Mg4GeSiO8 (P3m1, No. 156), neutral Si-on-Mg antisite (site 1 of 2), pure-element reservoirs, 28-atom supercell by PBE+D3 (remark: doubtful: it includes the strain energy of another functional's geometry) → formation enthalpy 5.07 eV
TaNbN (P3m1), neutral H interstitial, 27-atom cell, from the pure elements by PET-OMat-S (machine-learned potential) → formation enthalpy 0.07 eV
Zr2PdNiSn2 (R3m, No. 160), neutral H at an interstitial site, pure-element reservoirs, 24-atom supercell by PBEsol → formation enthalpy 0.47 eV
GeSi9 (R3m, No. 160), neutral missing Si atom (site 1 of 9), 30-atom cell, Ge-rich growth conditions by r²SCAN+rVV10 (remark: doubtful: it includes the strain energy of another functional's geometry) → formation enthalpy 4.20 eV